CsY2TlTe4 (cesium yttrium thallium telluride) (P-6m2)
functional: r2SCAN
cell volume per atom: 37.4 Å³ per atom

SrCaAu2F8 (strontium calcium gold fluoride) (I422)
functional: r2SCAN
cell volume per atom: 15.0 Å³ per atom

Bi3S4 (R-3m), +1.6% biaxial strain in the (0001) plane
functional: LDA
cell volume per atom: 24.8 Å³ per atom

In4GaN5 (I4/m), +1.6% uniaxial strain along [100]
functional: HSE06
cell volume per atom: 12.0 Å³ per atom